Formula, Symmetry, System, Method, Remark, Result
orthorhombic GaY3O6, #36, (001)-plane biaxial strain: +2%, PBEsol, doubtful, hole effective mass (harmonic mean over directions) 1.667 m_e
rhombohedral BiAg3Rb2KSb, #160, -, PET-OMat-S (machine-learned potential), -, average volume per atom 35.4 Å³/atom
Zn3InAlSe6, R3, +1.5% biaxial strain in the (0001) plane, HSE06, -, out-of-plane strain ε⊥ for the (0001) orientation -0.667 %
tetragonal Pt2Cr, #139, -, MS1, -, calculated energy band gap 0.00 eV
orthorhombic Lu3Si5N9O, #57, -, HSE06, -, average volume per atom 11.6 Å³/atom
monoclinic Sn2TaS4Se2, #12, -, rev-vdW-DF2, -, electronic DOS in a window of about ±0.2 eV centered on the Fermi energy 0.232 states/eV per atom
hexagonal AlFe6Ge, #187, NM calculation, LDA (VWN), doubtful: it includes the strain energy of another functional's geometry, ΔE relative to the FM-initialized calculation 102.2 meV per Fe atom
tetragonal Fe5ZrSc4, #123, -, MS-PBEl, -, electronic DOS in a window of about ±0.2 eV centered on the Fermi energy 0.921 states/eV per atom; spin polarization around the Fermi energy -31.82 %; largest atomic spin magnetic moment 1.063 Bohr magnetons
monoclinic Bi3La4Te, #13, (100)-plane biaxial strain: -0.5%, PBEsol, -, electronic DOS in a window of about ±0.4 eV centered on the Fermi energy 0.363 states/eV per atom; strain energy Es 0.390 meV/atom; ⟨σ∥⟩ (tension positive) -0.363 GPa
tetragonal Al2NiCoIr2Hf2, #115, +2% uniaxial deformation along [100], mBEEF, -, total magnetic moment per atom 0.17 μB per atom
rhombohedral Ru2Sb3, #167, keeping the Fe2Sb3 lattice, r2SCAN, -, electronic DOS in a window of about ±0.2 eV centered on the Fermi energy 0.591 states/eV per atom
monoclinic C3H6WN2O6, #11, -, rVV10, doubtful, hole effective mass (harmonic mean over directions) 6.204 m_e
orthorhombic NiCo4, #71, "+1.6% biaxial strain in (100), no Poisson relaxation", r2SCAN, -, calculated energy band gap 0.00 eV
Ag2GeSiTe4, C2, -, r2SCAN, doubtful: a label or description may not fit the structure that was computed, configurational energy (Fmm2 ordering taken as zero) 33.40 meV/atom
trigonal CdLiLaAs2, #156, (0001)-plane biaxial strain: -0.75%, SCAN, -, electron band mass 0.47 m_e
orthorhombic Mn2KF7, #65, -, HSE06, doubtful, calculated energy band gap 2.59 eV